Simulation summary

DFT (r2SCAN) gives MgIr2Ge (Fm-3m) an electrons per atom (filled shells, Ir 5d) of 8.3, a band centre from the Fermi level (filled shells, Ir 5d) of -3.73 eV, an electrons per atom (filled shells, Ge 4s) of 1.4, a band centre from the Fermi level (filled shells, Ge 4s) of -10.80 eV, an electrons per atom (filled shells, Ge 4p) of 3.0 and a band centre from the Fermi level (filled shells, Ge 4p) of -5.84 eV.
DFT (r2SCAN) gives Sr2Au2Zn3 (C2/m, No. 12) a colour CIELAB (L*) of 83, a colour CIELAB (a*) of 1, a colour CIELAB (b*) of 0.00 and a colour CIELAB (C*) of 1.
r2SCAN+U gives MnSbO2(PO4) (Pbcn) an electron density of states mass of 0.50 m_e, an effective density of conduction states at 300 K of 8.8e+18 per cm³, a distance to the next conduction band of its spin of 0.11 eV, a hole mass of 14 m_e, a hole density of states mass of 17 m_e and an effective density of valence states at 300 K of 1.8e+21 per cm³.
DFT (r2SCAN) gives LaHfSn (P4/nmm) a magnetisation of 0.095 T and a spin polarisation at Fermi level of 4 %.
DFT (r2SCAN) predicts that Rb2TcF6 (P-3m1) has an energy of formation of -2.87 eV per atom.
hybrid DFT (HSE06) gives FrAg3O2 (P-3m1, No. 164) a computed band gap of 2.50 eV.
r2SCAN+rVV10 predicts that Eu2SeBr2 (P-3m1, No. 164) has an electron mass (in the ab plane) of 0.40 m_e and an electron mass (along c) of 0.75 m_e.
r2SCAN+rVV10 gives NiCoTe4 (P2/m, No. 10) an absorption of a small sphere in water (400 to 700 nm) of 18 μm²/μm³ and an absorption of a small sphere in water (700 to 1350 nm) of 4.9 μm²/μm³.